Computed values

Q: What does HSE06 give for the (10-10) surface plane of hexagonal nickel cyanamide (NiCN<sub>2</sub>) (P6<sub>3</sub>/mmc) (CN<sub>2</sub>-terminated, with 2 Ni beneath, from the bulk band edges)?
A: The electron affinity is 3.28 eV.

Task: estimate the r²SCAN result for the (100) surface of cubic RbCdF3 (Pm-3m) (ending in CdF2 over RbF, from the bulk band edges).
Answer: electron affinity 2.61 eV